First-principles data

1. chalcopyrite zinc silicon nitride: HSE calculated min. direct gap 4.783 eV
2. cubic calcium fluosilicate [#225]: HSE calculated min. direct gap 9.669 eV, polycrystalline shear modulus in the Voigt-Reuss-Hill approximation 28.38 GPa, modulus of elasticity (Hill average) 74.46 GPa, C11 167.1 GPa, C12 15.24 GPa, C44 12.56 GPa